First-principles data

formula, symmetry, method, reflectance at 450 nm [%], reflectance at 550 nm [%], reflectance at 633 nm [%], reflectance at 650 nm [%]
Ag5CaMg4, P4/mmm, r2SCAN, 79, 79, 76, 77